{"formula": "WO3", "sg": "Pm-3m", "xc": "PET-MAD-S 1.6 (machine-learned potential)", "remark": "without LO-TO splitting", "highest optical phonon frequency at Γ [cm⁻¹]": 553}
{"formula": "CsNSe", "sg": "Amm2", "xc": "r²SCAN", "calculated bandgap [eV]": 0.0}
{"formula": "CrMoN2", "sg": "P-3m1", "case": "-1% biaxial strain in the (10-10) plane", "xc": "SevenNet-l3i5 (machine-learned potential)", "elastic strain energy [meV atom⁻¹]": 3.056, "average in-plane stress (tensile positive) [GPa]": -5.134}
{"formula": "gallium(III) antimonide", "case": "nanosheet", "xc": "PBE", "remark": "without LO-TO splitting", "highest optical phonon frequency at Γ [cm⁻¹]": 246}
{"formula": "Be₅CdSe₆", "sg": "P3m1", "xc": "WC", "calculated bandgap [eV]": 1.4}
{"formula": "HfGeZrTiO₈", "sg": "I-4", "xc": "r²SCAN", "direction-averaged hole mass m_h (harmonic mean) [mₑ]": 2.150}
{"formula": "MnMgTe₂", "sg": "P-3m1", "xc": "PBE", "remark": "not the ground state", "total magnetic moment per atom [μB per atom]": 1.2}
{"formula": "Hf₂GeSi₃", "sg": "C2", "xc": "r²SCAN", "volume per atom [Å^3/atom]": 16}